Calculated properties

According to golden rule with model ε(q) on k·p from HSE with spin-orbit coupling, exact exchange interpolated by composition, −0.7%-strained InSb has a common logarithm of the Auger coefficient for the direct eeh process of -26.05 cm⁶/s and a log10 of the direct Auger recombination coefficient for holes of -26.16 cm⁶/s.

According to VASP (HSE06, coarse mesh), GaSb at +2% strain has a common logarithm of the Auger coefficient for the direct eeh process of -27.84 cm⁶/s, a log10 of the direct Auger recombination coefficient for holes of -27.28 cm⁶/s and a min(ΔE_ΓX, ΔE_ΓL) of 0.295 eV.